DFT results

Crystal  Symmetry  Theory  Remark  Result
LaMgSn  P63/mmc, #194  r2SCAN  -  intraband plasma frequency 2.97 eV; root-mean-square Fermi velocity 3.94 ×10⁵ m/s; bulk resistivity × electron mean free path 23.6 ×10⁻¹⁶ Ω m²; plasma frequency along the direction where it is lowest 2.61 eV; highest plasma frequency ω_p in any direction 3.59 eV; electrical resistivity times electron mean free path (ρ·λ) for transport along the best axis 15.3 ×10⁻¹⁶ Ω m²
Li2CoAgH6  P-3m1  r2SCAN  -  effective mass of electrons in the (001) plane 0.56 m0; electron effective mass along c 0.63 m0
SrAg2Te2  C2/c  r2SCAN+rVV10  -  m*_h (8° off [101]) 0.24 m0; hole effective mass along b 1.4 m0; m*_h (26° off [10−1]) 1.6 m0
EuBiVO5  P-1  r2SCAN  -  abs(m_spin) on Eu (SOC) 6.50 μ_B; abs(m_spin) on V (SOC) 0.20 μ_B; total m_s (with SOC) 6.96 μB per formula unit
CoIr2Ga3  P4/mmm, #123  r2SCAN  -  intraband plasma frequency 4.39 eV; root-mean-square Fermi velocity 6.48 ×10⁵ m/s; bulk resistivity × electron mean free path 17.8 ×10⁻¹⁶ Ω m²; plasma frequency along the direction where it is lowest 2.76 eV; highest plasma frequency ω_p in any direction 5.01 eV; electrical resistivity times electron mean free path (ρ·λ) for transport along the best axis 13.6 ×10⁻¹⁶ Ω m²
SrAgTe2Se4  I-42m  r2SCAN+rVV10  -  electric field gradient V_zz at Ag 2.12 ×10²¹ V/m²; quadrupole asymmetry parameter for silver 0.00; electric field gradient V_zz at Sr -1.60 ×10²¹ V/m²; quadrupole asymmetry parameter for strontium 0.00; Sr quadrupolar coupling constant C_Q (absolute value) 11.8 MHz; Sr NQR frequency ν_NQR (highest line) 1.96 MHz
LiEu3O4  Pnma, #62  r2SCAN  -  intraband plasma frequency 0.45 eV; root-mean-square Fermi velocity 0.28 ×10⁵ m/s; bulk resistivity × electron mean free path 72.9 ×10⁻¹⁶ Ω m²; plasma frequency along the direction where it is lowest 0.33 eV; highest plasma frequency ω_p in any direction 0.60 eV; electrical resistivity times electron mean free path (ρ·λ) for transport along the best axis 41.0 ×10⁻¹⁶ Ω m²
ZrTiSe  P4/nmm  r2SCAN  -  ε_1 at 633 nm 7.8; imaginary part of the relative permittivity at 633 nm 19
Y4HfIr5  P4/mmm, #123  r2SCAN  -  ε_2^inter(0.5 eV) 109; ε_2^inter(0.75 eV) 61; ε_2^inter(1 eV) 41; ε_2^inter(1.25 eV) 29; ε_2^inter(1.5 eV) 18; ε_2^inter(2 eV) 11
CaCu3Se3  R-3, #148  r2SCAN  -  ε_1 at 633 nm 4.9; imaginary part of the relative permittivity at 633 nm 1.1
InVBr2F  P4/mmm, #123  HSE06  -  calculated energy band gap 1.6 eV
Y3TeSe2  P-3m1, #164  r2SCAN+rVV10  -  volume-normalized absorption cross section of a small nanosphere in water (400–700 nm) 42 μm²/μm³; volume-normalized absorption cross section of a small nanosphere in water (700–1350 nm) 7.1 μm²/μm³
FrSb2Te4  P-1, #2  r2SCAN+rVV10  -  E_f -0.4 eV atom⁻¹
V5Zn  Cmmm, #65  r2SCAN  -  electric field gradient V_zz at Zn -5.34 ×10²¹ V/m²; quadrupole asymmetry parameter for zinc 0.70; Zn quadrupolar coupling constant C_Q (absolute value) 15.8 MHz; Zn NQR frequency ν_NQR (highest line) 4.38 MHz
Zr3Au2Al7  R-3m, #166  r2SCAN  -  calculated band gap with SOC 0.00 eV
Nb5RuPt4  P4/mmm, #123  r2SCAN  -  reflectance at 450 nm 56 %; reflectance at 550 nm 63 %; reflectance at 633 nm 64 %; reflectance at 650 nm 64 %
Rb3IrO2  Pnnm, #58  r2SCAN+rVV10 shifted to the HSE06 gap  -  calculated absorption onset energy minus bandgap 0.06 eV; energy at which direct absorption first reaches 10 per micrometre 3.41 eV; optical absorption coefficient for vertical transitions at a wavelength of 589 nm 0.00 per μm; photovoltaic efficiency limit of a 0.5 μm film from direct optical transitions 7.3 %
Cs3MoF8  I-42m  r2SCAN+U  -  calculated energy band gap 3.1 eV
TiPd6Ag  P4/mmm, #123  r2SCAN  -  bulk modulus K 172 GPa
La6Mg2CoNi  I4/m, #87  r2SCAN  metallic, and in good metals electrons carry most of the heat  K/G 4.61; longitudinal wave speed c_L 3.00 km s⁻¹; transverse sound velocity 1.23 km s⁻¹; average sound velocity 1.39 km s⁻¹; T_Debye 130 K; lower limit of lattice thermal conductivity 0.30 W/m-K
Cs2NbF7  C2/c  r2SCAN  -  m_h* along c 15 m0; hole effective mass along b 31 m0
LaYSc2Se4  P2/m  r2SCAN  -  average volume per atom 23 A^3/atom
CsMo3O9  C2/m  r2SCAN+U  -  conduction-band effective mass 1.40 m0
Y3PtAl5  P-62m, #189  r2SCAN  -  lightness (L*) 79; a* (CIELAB colour) -2; b* 4; C*_ab 4